DFT (PBEsol) predicts that a neutral Co vacancy in Cr2CoNiSb2 (R3m) (24-atom cell, from the pure elements) has a formation enthalpy of 0.83 eV.
DFT (PBE) gives a neutral carbon-on-germanium antisite in a sheet of germanium carbide (GeC) (32-site supercell, μ_Ge at the Ge-rich limit) (remark: doubtful) a formation enthalpy of -0.79 eV.